Simulation summary

r²SCAN run on O vacancy with added F near the interface of Al2O3 on InP(001) terminated by In, 0.1 Å into the amorphous Al2O3 from interface 1, the upper cation-terminated (001) face of InP against Al2O3 (remark: one site in one model; shallow levels aren't counted; includes a wider rearrangement of the stack) finished: defect charge q stable over the whole InP bandgap = 1 e